Within PBEsol, neutral carbon at an interstitial site in AlPd14Hf in #123 (32-atom cell) is found to have a density of states N(E) averaged over approximately EF ± 0.4 eV of 0.852 states/eV per atom. A sheet of Ti2PdS6 in P-1 (1 layer) was studied in r2SCAN+D3(BJ), where its electron affinity χ equals 5.30 eV. Au2Pd8Te(100) surface in #12 (20.6 Å film) was studied in r²SCAN, where its vacuum work function equals 5.07 eV. Within PBEsol, the (0001) surface of C40 TiSi2 in P6222 (6.5 Å film) is found to have a surface energy σ of 2.07 J/m². A neutral tin-site vacancy (6-fold site) in Sn4Pt3 in #166 (28-atom cell) was studied in r²SCAN, where its density of states N(E) averaged over approximately EF ± 0.4 eV equals 0.341 states/eV per atom. The (001) surface of PtCu4 in I4/m (7.4 Å film) was studied in optB88-vdW (remark: doubtful: it includes the strain energy of another functional's geometry), where its surface energy σ equals 1.90 J/m². The (11-20) surface of HgZn4STe4 in R3m (8.5 Å film) was studied in r²SCAN, where its ionization energy equals 5.49 eV. Sn2Pd2Ba(100) surface in #129 (7.1 Å film) was studied in PET-MAD-S 1.6 (machine-learned potential), where its surface energy σ equals 0.80 J/m².